Calculated properties

r2SCAN+rVV10 predicts that the reaction Ge-Se + HF → Ge-F + H-Se of one molecule with one Ge-Se bond in vitreous GeSe (at one 2.4 Å bond picked as typical, with the attacked Ge bonded to 2 Se and 2 Ge, and the leaving Se to 2 Ge at an angle of 96° to the bond, with the molecule beside it, before it reacts) (remark: a learned potential made the glass) has a Bader atomic charge Q of the attacked germanium centre of 0.44 e, an atoms-in-molecules (AIM) net charge of the leaving selenium of -0.50 e, a Bader charge q of the F from the incoming molecule of -0.80 e and a partial charge (Bader) on the transferred H of 0.68 e. r2SCAN+rVV10 gives the reaction Ge-Se + H2O → Ge-OH + H-Se of one molecule with one Ge-Se bond in vitreous GeSe2 (at one 2.4 Å bond picked for a low product, with the attacked Ge bonded to 4 Se, and the leaving Se to 1 Se and 1 Ge at an angle of 108° to the bond, at the transition state) (remark: a learned potential made the glass; a higher saddle may lie on the way) a Bader atomic charge Q of the attacked germanium centre of 1.15 e, an atoms-in-molecules (AIM) net charge of the leaving selenium of -0.31 e, a Bader charge q of the O from the incoming molecule of -1.26 e and a partial charge (Bader) on the transferred H of 0.61 e. r2SCAN+rVV10 predicts that the reaction Ge-O + HBr → Ge-Br + H-O of one molecule with one Ge-O bond in vitreous GeO2 (molecule-free starting geometry, one bond chosen for a low-lying saddle point: length 1.75 Å, target Ge attached to 4 O, departing O attached to 2 Ge at 127° relative to the bond) (remark: a learned potential made the glass) has a Bader atomic charge Q of the attacked germanium centre of 2.51 e and an atoms-in-molecules (AIM) net charge of the leaving oxygen of -1.24 e. r2SCAN+rVV10 gives the reaction Ge-S + H2S → Ge-SH + H-S of one molecule with one Ge-S bond in vitreous GeS2 (in the activated complex for reaction at Ge in 4-fold S coordination, cleaving a typical 2.21 Å bond to S that links 2 Ge at an angle of 98°) (remark: a learned potential made the glass) a Bader atomic charge Q of the attacked germanium centre of 1.30 e, an atoms-in-molecules (AIM) net charge of the leaving sulfur of -0.64 e, a Bader charge q of the S from the incoming molecule of -0.27 e and a partial charge (Bader) on the transferred H of 0.25 e.